First-principles data

Ba3Ta4O12 (Im-3m), Nb substituting for Ta, 1 in 8 by MACE-MPA-0 (machine-learned potential) => energy of substitution 0.7 eV
NbPt12Zn3 (P4/mmm), neutral Zn vacancy (site 2 of 2), 32-atom cell by DFT-PBEsol => electronic density of states near the Fermi level (within about 0.4 eV) 0.709 states/eV per atom
SrAuCuGe<sub>2</sub>(100) slab (I-4m2), thickness t = 6.5 Å by r2SCAN+SOC => surface energy σ 1.0 J m-2
BaCa<sub>3</sub>Pd (Pm-3m), Cd-for-Pd substitution, substituted fraction x = 1/8 by AM05 (remark: doubtful: it includes the strain energy of another functional's geometry) => energy of substitution 1.1 eV